Calculations on the reaction SiH4 → SiH3* + H* on OH-terminated amorphous HfO₂ (6.7 OH nm⁻²) (1.19 nm² cell) with HSE06-D3(BJ)//r2SCAN+rVV10 (remark: not checked against measurements; one patch of a glass that a learned potential made; other bonds change too) yield an E(adsorbed products) − E(separated reactants) of 0.25 eV. Calculations on the reaction SiH2I2* → SiH2I* + I* on Si-terminated ZrSi2(021) (axes c < a < b) with r2SCAN+rVV10//rev-vdW-DF2 (remark: not checked against measurements) yield a reaction energy with each species adsorbed separately of -2.01 eV. With rev-vdW-DF2, we obtain for SiCl₂CH₃* → CH₃* + SiCl₂* on Si-terminated RhSi(011) (MnP type, lattice parameters b < a < c) (remark: not checked against measurements) a reaction energy with each species adsorbed separately of -0.48 eV. Calculations on the reaction O-H* + MoO2Cl2 → O-MoO2Cl* + HCl at a full inhibitor layer of butylphosphonic acid (bound by BuPO3H2 + OH* → PC4H10O3* + H2O; 3.4 per nm²), less one molecule per cell, on OH-terminated amorphous SiO₂ (4.1 OH nm⁻²) (1.45 nm² cell) with ωB97M-V//r2SCAN+rVV10 (remark: not checked against measurements; one patch of a glass that a learned potential made; the separated products may be too high; the slab has a lower form) yield an overall reaction energy, separated reactants to separated products of -0.35 eV. Calculations on the TiCl₄* + Al* -> TiCl₃* + AlCl* step on the Al-terminated Al₃Ti(110) slab with RPBE//rev-vdW-DF2 (remark: this method puts whole depositions too far uphill) yield a reaction energy with each species adsorbed separately of -0.10 eV. With RPBE//rev-vdW-DF2, we obtain for splitting of HCOOH* into co-products HCO* and OH* on the (111) face of molybdenum (remark: not checked against measurements) a reaction energy with each species adsorbed separately of -0.73 eV. With optB88-vdW//rev-vdW-DF2, we obtain for the WBr₂ + H → WBr + HBr reaction with all species adsorbed on W(110) (remark: this method puts whole depositions too far uphill) a reaction energy with each species adsorbed separately of 2.47 eV. Calculations on the reaction Ru(chd)(CO)3 → Ru(chd)(CO)2* + CO* (Ru(chd)(CO)3 = tricarbonyl(1,3-cyclohexadiene)ruthenium) at a full inhibitor layer of acetylacetone (enol) (bound by Hacac → C5H7O2* + ½ H2; 2.5 per nm²) on bare Ru(0001) (1.57 nm² cell) with r2SCAN+rVV10 (remark: not checked against measurements; the inhibitors move aside, over an unknown barrier) yield an E(adsorbed products) − E(separated reactants) of -1.68 eV. Calculations on the reaction Ru(tmm)(CO)3 → Ru(tmm)(CO)2* + CO (Ru(tmm)(CO)3 = tricarbonyl(trimethylenemethane)ruthenium) at a full inhibitor layer of acetylacetone (enol) (bound by Hacac + OH* → C5H7O2* + H2O; 2.0 per nm²) on amorphous TiO2 with 4.1 OH per nm² (1.46 nm² cell) with rev-vdW-DF2//r2SCAN+rVV10 (remark: not checked against measurements; one patch of a glass that a learned potential made) yield an E(adsorbed products) − E(separated reactants) of 0.66 eV and an overall reaction energy, separated reactants to separated products of 0.85 eV. With RPBE//r2SCAN+rVV10, we obtain for the reaction InCp → C5H4In* + H* (by C-H scission, on the surface's metal atoms; InCp = (cyclopentadienyl)indium) on bare TiN(100) (1.16 nm² cell) (remark: not checked against measurements; its electronic state is in doubt) an E(adsorbed products) − E(separated reactants) of 1.30 eV. Calculations on the surface reaction Ni(CH₃CH(CH₂)NC(CH₃)NCH(CH₃)CH₃)(ads) → Ni(ads) + CH₃CH(CH₂)NC(CH₃)NCH(CH₃)CH₃(ads) on NiAl(110), Al/Ni-terminated with RPBE//rev-vdW-DF2 (remark: this method puts whole depositions too far uphill) yield a reaction energy with each species adsorbed separately of 0.34 eV. With ωB97M-V//r2SCAN+rVV10, we obtain for the etch step (*Ge)2(*GeF)SiF + F2(g) → (*Ge)2SiF2 + *GeF2 (F2 breaking the Si-Ge dimer bond; Ge in place of three of the site's Si neighbours) on mono-F-terminated Si(100)-(2×1) (one F bonded to each dimer atom) (1.18 nm² cell) (remark: not checked against measurements) an E(product) − E(separated reactants) of -7.75 eV. With optB88-vdW//rev-vdW-DF2, we obtain for the reaction CH3OH* → CH3O* + H* on Si-terminated NbSi2(10-12) (remark: not checked against measurements) a reaction energy with each species adsorbed separately of -1.32 eV. Calculations on the reaction [C6H4N3]* + MoO2Cl2 → Cl* + [C6H4N3]MoO2Cl at a full inhibitor layer of benzotriazole (bound by benzotriazole + NH2* → C6H4N3* + NH3; 3.4 per nm²) on amorphous Si₃N₄ film surface with NH₂ and NH site densities of 4.3 and 4.3 nm⁻², respectively (1.16 nm² cell) with rev-vdW-DF2//r2SCAN+rVV10 (remark: not checked against measurements; its edge-sharing tetrahedra may be unusually reactive; one patch of a glass that a learned potential made; the slab has a lower form) yield an E(adsorbed products) − E(separated reactants) of 0.45 eV and an overall reaction energy, separated reactants to separated products of 0.82 eV. With rev-vdW-DF2 on r2SCAN+rVV10 geometries, we obtain for the reaction P-O + HCl → P-Cl + H-O of one molecule with one P-O bond in P-doped amorphous SiO2 (PSG) with eight Si atoms for every P atom (simulation cell Si₃₂P₄O₇₄) (at one 1.57 Å bond picked as typical, with the attacked P bonded to 4 O, and the leaving O to 1 P and 1 Si at an angle of 134° to the bond) (remark: the same calculation in r2SCAN+rVV10 missed its lab check on reaction energies; the glass is a bond-switching model) a ΔE_rxn (vs. free molecule + empty glass, negative = favourable) of 0.54 eV. Calculations on the reaction CH2CHCH* → CHCHCH* + H* on Al-terminated RuAl(100) with RPBE//rev-vdW-DF2 (remark: not checked against measurements) yield a reaction energy with each species adsorbed separately of 0.18 eV.